Relaxed structures from a DFT study of a vacancy of Zn in ZnS (F-43m)

They can include metastable forms and reference structures, such as a clean host or a free molecule. Learned potentials proposed many of the starting structures, and made any amorphous part.

A periodic cell (S108Zn107, charge -2), relaxed in HSE06:
215
Lattice="0 16.1704 0 -16.1704 0 0 0 0 16.1704" pbc="T T T"
Zn -10.813 0.001 0.001
Zn -5.355 0.002 0.001
Zn -8.084 2.69 0.002
Zn -10.788 5.383 0.004
Zn -5.381 5.383 -0.001
Zn 0.001 5.358 0.001
Zn -13.481 8.087 0.002
Zn -8.084 8.087 0.002
Zn -2.687 8.087 0.001
Zn -10.787 10.79 -0.001
Zn -5.38 10.791 0.004
Zn 0.001 10.816 0.001
Zn -8.084 13.484 0.001
Zn -13.54 2.631 0.059
Zn -2.628 13.543 0.059
S -14.879 1.292 1.293
S -9.435 1.348 1.347
S -12.127 4.044 1.342
S -14.823 6.735 1.347
S -9.431 6.74 1.348
S -6.737 9.434 1.348
S -1.345 9.438 1.347
S -4.041 12.13 1.341
S -6.733 14.826 1.347
S -1.288 14.883 1.29
S -4.03 1.351 1.351
S -6.737 4.043 1.351
S -1.348 4.033 1.351
S -4.041 6.739 1.351
S -12.127 9.434 1.351
S -14.82 12.141 1.351
S -9.431 12.13 1.351
S -12.138 14.823 1.351
Zn -13.54 0.059 2.631
Zn -16.112 2.631 2.631
Zn -0.057 13.543 2.63
Zn -2.628 16.114 2.63
Zn -8.084 0.002 2.69
Zn -10.798 2.692 2.692
Zn -5.37 2.682 2.682
Zn -13.479 5.373 2.692
Zn -8.085 5.387 2.694
Zn -2.679 5.372 2.682
Zn -10.784 8.086 2.694
Zn -5.384 8.087 2.693
Zn 0.001 8.087 2.69
Zn -13.489 10.801 2.682
Zn -8.083 10.787 2.694
Zn -2.689 10.801 2.692
Zn -10.798 13.492 2.682
Zn -5.37 13.482 2.692
S -12.127 1.342 4.044
S -6.737 1.351 4.043
S -1.348 1.351 4.032
S -14.829 4.044 4.044
S -9.433 4.043 4.043
S -4.042 4.045 4.045
S -12.127 6.738 4.043
S -6.736 6.74 4.044
S -1.348 6.739 4.043
S -14.82 9.434 4.043
S -9.431 9.434 4.044
S -4.04 9.436 4.043
S -12.126 12.129 4.045
S -6.735 12.131 4.043
S -1.339 12.13 4.043
S -14.82 14.823 4.032
S -9.431 14.823 4.043
S -4.041 14.832 4.043
Zn -10.787 0.004 5.383
Zn -5.38 -0.001 5.383
Zn 0.001 0.001 5.358
Zn -13.479 2.692 5.373
Zn -8.085 2.694 5.387
Zn -2.679 2.682 5.372
Zn -16.167 5.383 5.383
Zn -10.783 5.388 5.388
Zn -5.384 5.387 5.387
Zn -13.477 8.086 5.387
Zn -8.084 8.087 5.389
Zn -2.691 8.087 5.387
Zn -10.784 10.786 5.387
Zn -5.385 10.786 5.388
Zn -0.001 10.79 5.383
Zn -13.489 13.492 5.372
Zn -8.083 13.48 5.387
Zn -2.689 13.481 5.373
S -14.823 1.348 6.735
S -9.431 1.348 6.739
S -4.041 1.351 6.739
S -12.127 4.043 6.738
S -6.737 4.044 6.739
S -1.348 4.043 6.739
S -14.822 6.74 6.739
S -9.432 6.739 6.739
S -4.041 6.74 6.739
S -12.126 9.434 6.739
S -6.736 9.435 6.739
S -1.346 9.434 6.739
S -14.82 12.13 6.739
S -9.431 12.129 6.739
S -4.04 12.131 6.737
S -12.127 14.823 6.739
S -6.737 14.825 6.739
S -1.345 14.826 6.735
Zn -13.481 0.001 8.087
Zn -8.084 0.002 8.087
Zn -2.687 0.001 8.087
Zn -10.784 2.694 8.086
Zn -5.384 2.694 8.087
Zn 0.001 2.69 8.087
Zn -13.477 5.387 8.086
Zn -8.084 5.389 8.087
Zn -2.691 5.387 8.087
Zn -10.782 8.087 8.087
Zn -5.387 8.087 8.087
Zn 0.001 8.087 8.087
Zn -13.477 10.786 8.087
Zn -8.084 10.784 8.087
Zn -2.691 10.787 8.086
Zn -10.784 13.48 8.087
Zn -5.384 13.48 8.086
Zn 0.001 13.484 8.087
S -6.737 1.348 9.434
S -1.345 1.348 9.438
S -12.127 1.351 9.434
S -14.82 4.043 9.434
S -9.431 4.044 9.434
S -4.04 4.043 9.435
S -12.127 6.739 9.434
S -6.736 6.739 9.434
S -1.346 6.74 9.434
S -14.822 9.434 9.434
S -9.432 9.435 9.434
S -4.041 9.434 9.434
S -12.127 12.13 9.435
S -6.737 12.129 9.434
S -1.348 12.13 9.434
S -14.823 14.826 9.438
S -9.431 14.825 9.434
S -4.041 14.823 9.434
Zn -10.788 -0.001 10.79
Zn -5.381 0.004 10.79
Zn 0.001 0.001 10.816
Zn -13.489 2.681 10.801
Zn -8.084 2.694 10.787
Zn -2.69 2.692 10.8
Zn -10.784 5.387 10.787
Zn -5.385 5.388 10.785
Zn -0.001 5.383 10.79
Zn -13.477 8.087 10.787
Zn -8.084 8.087 10.784
Zn -2.691 8.086 10.786
Zn -16.167 10.79 10.79
Zn -10.783 10.785 10.785
Zn -5.384 10.786 10.786
Zn -13.479 13.481 10.8
Zn -8.085 13.48 10.786
Zn -2.679 13.492 10.801
S -4.041 1.342 12.129
S -14.82 1.351 12.141
S -9.432 1.351 12.13
S -12.126 4.045 12.129
S -6.735 4.043 12.13
S -1.339 4.044 12.129
S -14.82 6.739 12.13
S -9.431 6.739 12.129
S -4.04 6.738 12.13
S -12.128 9.435 12.13
S -6.737 9.434 12.129
S -1.348 9.434 12.13
S -14.829 12.13 12.129
S -9.433 12.13 12.13
S -4.042 12.129 12.128
S -12.127 14.832 12.129
S -6.737 14.823 12.13
S -1.348 14.823 12.141
Zn -8.084 0.001 13.484
Zn -2.629 0.059 13.542
Zn -0.057 2.631 13.542
Zn -10.799 2.681 13.492
Zn -5.371 2.692 13.481
Zn -13.489 5.372 13.492
Zn -8.084 5.387 13.48
Zn -2.69 5.373 13.481
Zn -10.784 8.087 13.48
Zn -5.384 8.086 13.48
Zn 0.001 8.087 13.484
Zn -13.479 10.8 13.481
Zn -8.085 10.786 13.48
Zn -2.679 10.801 13.492
Zn -16.111 13.542 13.542
Zn -10.798 13.481 13.481
Zn -5.37 13.492 13.492
Zn -13.54 16.114 13.542
S -6.733 1.348 14.826
S -12.138 1.351 14.823
S -14.82 4.032 14.823
S -9.432 4.043 14.822
S -4.041 4.044 14.831
S -12.127 6.739 14.822
S -6.737 6.74 14.825
S -1.345 6.735 14.826
S -14.823 9.438 14.826
S -9.431 9.434 14.825
S -4.041 9.434 14.822
S -12.127 12.129 14.831
S -6.737 12.13 14.822
S -1.348 12.141 14.822
S -9.435 14.826 14.826
S -4.03 14.823 14.822
S -1.289 1.292 14.882
S -14.879 14.881 14.882
Zn -2.629 2.631 16.114
Zn -13.54 13.542 16.114
